DFT results

crystal  symmetry  functional  result
Sn3Si5  P3m1  PBE  N(E) within ~0.2 eV of E<sub>F</sub> 0.070 states/eV per atom
hexagonal Mo₃ReS₈  P6̄m2  PBEsol  N(E) within ~0.4 eV of E<sub>F</sub> 0.252 states/eV per atom